BaMnAs2O8 (C2/m, No. 12), neutral oxygen vacancy (V_O) (site 1 of 3), cell size N_atoms = 36
functional: r²SCAN
remark: not the ground state
net spin moment of the cell: 9 μB
largest spin moment on one atom: 2.785 μB

Zr5C4O (C2/m)
functional: r²SCAN
lattice constant a: 5.759 Å
lattice constant b: 3.324 Å
lattice constant c: 13.66 Å

ScZn2BiO6 (scandium zinc bismuth oxide) (R3, No. 146)
functional: HSE06
computed gap between filled and empty levels: 3.134 eV

YSc4AlN6 (yttrium scandium aluminum nitride) (C2/m, No. 12)
functional: PBEsol
lowest optical phonon at the zone centre (negative if imaginary): -138.6 cm⁻¹